* wurtzite ZnO [P63mc], F on O's site next to a vacancy of Zn, net spin 2 μB at charge +1 and 1 μB at charge 0: DD-r2SCAN (remark: the carrier changes its orbital on the way; from an extrapolated curve; such barriers missed their lab check, and real ones can be far lower) classical capture barrier from the configuration-coordinate curves (electron capture at charge +1) 0.53 eV, classical capture barrier from the configuration-coordinate curves (hole capture at charge 0) 0.00 eV
* InGaZnO₄ [No. 10], Hf_In–V_Ga complex, ordered-cation cell, In site, coordination number 6 (O), d_avg = 2.19 Å, M = 3 μB (q = +3), M = 2 μB (q = +2): DD-r2SCAN (remark: the same atoms are lower as another defect; the spin is unsure; an unsure charge correction; from an extrapolated curve; such barriers missed their lab check, and real ones can be far lower) classical capture barrier from the configuration-coordinate curves (electron capture at charge +3) 0.47 eV, classical capture barrier from the configuration-coordinate curves (hole capture at charge +2) 0.00 eV
* 4H-SiC [No. 186], As_Si–Hᵢ complex, quasi-cubic (k) Si site, total magnetic moment 1 μB for q = +1 and 0 μB for q = 0, metastable configuration for q = +1: DFT-HSE06 (remark: one charge is never the lowest (negative U); such barriers missed their lab check, and real ones can be far lower) classical capture barrier from the configuration-coordinate curves (electron capture at charge +1) 1.60 eV, Marcus capture barrier (electron capture at charge +1) 1.59 eV, classical capture barrier from the configuration-coordinate curves (hole capture at charge 0) 0.01 eV, Marcus capture barrier (hole capture at charge 0) 0.00 eV
* GaN, As_N–F_N complex, M_tot = 0 μ_B at q = +2, M_tot = 1 μ_B at q = +1, metastable state at q = +2: DFT-r2SCAN (remark: one charge is never the lowest (negative U); from an extrapolated curve; such barriers missed their lab check, and real ones can be far lower) classical capture barrier from the configuration-coordinate curves (electron capture at charge +2) 0.10 eV, Marcus capture barrier (electron capture at charge +2) 0.10 eV, Marcus capture barrier (hole capture at charge +1) 0.07 eV
* Si, Bi_Si–Fᵢ complex, overall spin moment 0 μB when the defect charge is +2, 1 μB when it is +1: DFT-r2SCAN (remark: one charge is never the lowest (negative U); the pair isn't bound at some charges; such barriers missed their lab check, and real ones can be far lower) classical capture barrier from the configuration-coordinate curves (hole capture at charge +1) 0.36 eV
* alpha-quartz GeO₂, V_Ge, overall spin moment 1 μB when the defect charge is -3, 0 μB when it is -4: HISS (remark: one charge is never the lowest (negative U); an unsure charge correction; one vibration describes it poorly; such barriers missed their lab check, and real ones can be far lower) classical capture barrier from the configuration-coordinate curves (electron capture at charge -3) 0.03 eV, Marcus capture barrier (electron capture at charge -3) 0.01 eV, Marcus capture barrier (hole capture at charge -4) 0.99 eV
* ZrSiO4 [I41/amd], vacancy of Si, net spin 0 μB at charge -2 and 1 μB at charge -3, in a metastable form at charge -3: DFT-r2SCAN (remark: one charge is never the lowest (negative U); such barriers missed their lab check, and real ones can be far lower) classical capture barrier from the configuration-coordinate curves (electron capture at charge -2) 0.07 eV, Marcus capture barrier (electron capture at charge -2) 0.07 eV
* anatase TiO₂, Fe_Ti, overall spin moment 4 μB when the defect charge is +2, 3 μB when it is +1: DFT-HSE06 (remark: the same atoms are lower as another defect; the spin is unsure; the carrier changes its orbital on the way; the host also self-traps holes; from an extrapolated curve; such barriers missed their lab check, and real ones can be far lower) classical capture barrier from the configuration-coordinate curves (hole capture at charge +1) 0.02 eV
* AlN, C_Al, M_tot = 0 μ_B at q = -1, M_tot = 1 μ_B at q = -2, metastable state at q = -1: HISS (remark: it has rearranged away from the named sites; one charge is never the lowest (negative U); one vibration describes it poorly; such barriers missed their lab check, and real ones can be far lower) classical capture barrier from the configuration-coordinate curves (electron capture at charge -1) 0.58 eV
* monoclinic ZrO₂ [No. 14], Se_O, 4-fold Zr-coordinated O site, mean distance 2.21 Å, total magnetic moment 0 μB for q = +4 and 1 μB for q = +3, metastable configuration for q = +3: DFT-r2SCAN (remark: it has rearranged away from the named sites; one charge is never the lowest (negative U); the carrier changes its orbital on the way; from an extrapolated curve; such barriers missed their lab check, and real ones can be far lower) classical capture barrier from the configuration-coordinate curves (electron capture at charge +4) 0.04 eV
* monoclinic Ga₂O₃, C_O–Hᵢ complex, 3-fold Ga-coordinated O site, mean distance 1.91 Å, total magnetic moment 0 μB for q = +1 and 1 μB for q = 0, metastable configuration for q = +1: DD-r2SCAN (remark: a lower electronic state was found; one charge is never the lowest (negative U); one vibration describes it poorly; from an extrapolated curve; such barriers missed their lab check, and real ones can be far lower) classical capture barrier from the configuration-coordinate curves (electron capture at charge +1) 0.83 eV, Marcus capture barrier (electron capture at charge +1) 0.08 eV
* tetragonal SrTiO3 [I4/mcm], Ru on Ti's site, net spin 2 μB at charge +2 and 3 μB at charge +1: DFT-HSE06 (remark: the carrier changes its orbital on the way; depends on the cell's size; may include a distortion of the host itself; such barriers missed their lab check, and real ones can be far lower) classical capture barrier from the configuration-coordinate curves (electron capture at charge +2) 1.26 eV, Marcus capture barrier (electron capture at charge +2) 1.41 eV, Marcus capture barrier (hole capture at charge +1) 0.05 eV